Computed values

Compound & Symmetry & Method & Bulk modulus [GPa] \\
\hline
As$_{2}$HgMg$_{2}$ & P3m1 & r2SCAN+rVV10 & 61 \\
BSiV & Cmcm & DFT-PBE & 223 \\
O$_{2}$PaTi$_{2}$ & Cmmm & DFT (r2SCAN) & 193 \\
B$_{5}$BeY$_{3}$ & P-62m & DFT-PBE & 143 \\
hexagonal GaMnPt & P6$_{3}$/mmc & DFT (r2SCAN) & 150 \\
MnMo$_{2}$N$_{3}$ & P6$_{3}$/mcm & DFT (r2SCAN) & 276 \\
Al$_{3}$AsO$_{6}$ & R-3 & r2SCAN+rVV10 & 79 \\
Ir$_{5}$Ru$_{2}$V & Cmmm & DFT-PBE & 323 \\